First-principles data

* LaCrO3 (Pm-3m): r2SCAN+U stiffness coefficient c11 409 GPa, stiffness coefficient c12 99.1 GPa, stiffness coefficient c44 102 GPa
* Fe2TiO5 (Cmcm): r2SCAN+U stiffness coefficient c44 76.3 GPa, stiffness coefficient c55 96.7 GPa, stiffness coefficient c66 43.2 GPa
* rhombohedral Zr2MnFe3 (R-3m): r2SCAN stiffness coefficient c11 261 GPa, stiffness coefficient c12 87.9 GPa, stiffness coefficient c13 64.5 GPa, stiffness coefficient c33 247 GPa, stiffness coefficient c44 72.3 GPa, stiffness coefficient c14 6.9 GPa
* BaAu2As2 (P21/m): r2SCAN stiffness coefficient c44 37.8 GPa, stiffness coefficient c55 34.0 GPa, stiffness coefficient c66 21.8 GPa, stiffness coefficient c15 -6.1 GPa, stiffness coefficient c25 2.4 GPa, stiffness coefficient c35 1.7 GPa
* triclinic C4H22Cl3NdO10 (P-1): r2SCAN+rVV10 stiffness coefficient c11 40.5 GPa, stiffness coefficient c12 25.2 GPa, stiffness coefficient c13 21.0 GPa, stiffness coefficient c22 47.4 GPa, stiffness coefficient c23 19.3 GPa, stiffness coefficient c33 44.9 GPa
* tetragonal Sr5Mg4Ga4 (I4/m): r2SCAN stiffness coefficient c11 39.2 GPa, stiffness coefficient c12 28.0 GPa, stiffness coefficient c13 24.3 GPa, stiffness coefficient c33 58.0 GPa, stiffness coefficient c44 25.4 GPa, stiffness coefficient c66 23.3 GPa
* cubic Y2CuTe4 (Fd-3m): r2SCAN+rVV10 stiffness coefficient c11 68.7 GPa, stiffness coefficient c12 42.0 GPa, stiffness coefficient c44 15.6 GPa
* orthorhombic Ba6SbS4 (Cmcm): r2SCAN+rVV10 stiffness coefficient c44 15.7 GPa, stiffness coefficient c55 21.6 GPa, stiffness coefficient c66 30.7 GPa
* tetragonal Y5Pd4Zn (P4/mmm): r2SCAN stiffness coefficient c11 135 GPa, stiffness coefficient c12 65.5 GPa, stiffness coefficient c13 68.2 GPa, stiffness coefficient c33 123 GPa, stiffness coefficient c44 31.6 GPa, stiffness coefficient c66 35.1 GPa
* tetragonal MgNi2RuC (P4/mmm): r2SCAN stiffness coefficient c11 349 GPa, stiffness coefficient c12 119 GPa, stiffness coefficient c13 111 GPa, stiffness coefficient c33 496 GPa, stiffness coefficient c44 94.5 GPa, stiffness coefficient c66 68.7 GPa
* tetragonal AgInBr4 (P-42c): r2SCAN+rVV10 stiffness coefficient c11 14.5 GPa, stiffness coefficient c12 10.0 GPa, stiffness coefficient c13 12.0 GPa, stiffness coefficient c33 18.1 GPa, stiffness coefficient c44 4.4 GPa, stiffness coefficient c66 3.3 GPa
* orthorhombic cesium nitrate (Pmmn): r2SCAN stiffness coefficient c44 15.2 GPa, stiffness coefficient c55 9.4 GPa, stiffness coefficient c66 4.7 GPa
* monoclinic SrCa4O5 (C2/m): r2SCAN stiffness coefficient c44 73.6 GPa, stiffness coefficient c55 76.3 GPa, stiffness coefficient c66 78.2 GPa, stiffness coefficient c15 -1.9 GPa, stiffness coefficient c25 -3.1 GPa, stiffness coefficient c35 3.4 GPa
* monoclinic La2Co2Sn2C (C2/m): r2SCAN stiffness coefficient c44 37.6 GPa, stiffness coefficient c55 42.8 GPa, stiffness coefficient c66 37.3 GPa, stiffness coefficient c15 -10.5 GPa, stiffness coefficient c25 6.6 GPa, stiffness coefficient c35 6.4 GPa
* SrZnCo(PO4)2 (P-1): r2SCAN+U stiffness coefficient c44 53.1 GPa, stiffness coefficient c55 45.3 GPa, stiffness coefficient c66 48.8 GPa, stiffness coefficient c14 9.9 GPa, stiffness coefficient c15 16.4 GPa, stiffness coefficient c16 6.8 GPa
* monoclinic CaBi2O4 (C2/m): r2SCAN+rVV10 stiffness coefficient c44 42.4 GPa, stiffness coefficient c55 36.4 GPa, stiffness coefficient c66 21.2 GPa, stiffness coefficient c15 -7.2 GPa, stiffness coefficient c25 -1.4 GPa, stiffness coefficient c35 -22.4 GPa